Calculated properties

[HSE06 ΔSCF on r2SCAN geometries] monoclinic HfO2 [P21/c], Lu on Hf's site next to Nb on Hf's site, charge 0, atom: Nb with 7 O at 1.89 to 2.25 Å, part of the defect (remark: such values missed their lab check, which had only other elements): Nb 3d XPS chemical shift vs. Nb on the Hf site (q = +1) = -0.31 eV